crystal	space group	functional	450 nm reflectance [%]	550 nm reflectance [%]	633 nm reflectance [%]	650 nm reflectance [%]
Co5TiSc4	P4/mmm	r2SCAN	52	49	46	45
Nb4Sr3BaO12	P4/mmm	r2SCAN	6	12	82	84
half-Heusler CoVSb	-	r2SCAN	51	47	48	48
PdTe	R-3m	r2SCAN+rVV10	57	74	77	78
Pd3Sb2S2	I213	r2SCAN	49	51	54	55
In2LaCa	Fm-3m	r2SCAN	66	69	62	61
IrMg8	I4/mmm	r2SCAN	72	71	70	70
PtRhV	Cmcm	r2SCAN	65	66	65	64
AlZn5Y2	Cmcm	r2SCAN	46	51	56	58
Y2NiIr2	Immm	r2SCAN	52	51	55	56
Pd3S4	Fd-3m	r2SCAN	40	61	62	62
ReSi	P213	r2SCAN	46	46	40	37